## a free-standing (101) film of 6 cation layers cut from anatase (I41/amd) TiO2, 2×1 cell, bare, doped with 2 Dy for Ti and 1 O vacancy per 39 Å² cell, dopants in the second cation layer
LDA on r²SCAN+rVV10 geometries results
remark: not checked against measurements
solution energy (taking up bixbyite Dy2O3 and giving off rutile TiO2): 0.958 eV per Dy
E_vac offset change vs. undoped film (dopant-side face − far face): -0.41 eV